1. ScIn2AlN4 in C2/m: hybrid DFT (HSE06) theoretical smallest direct gap 3.103 eV
2. rhombohedral BeCd6SeTe6 in R3m, No. 160: TM theoretical smallest direct gap 0.785 eV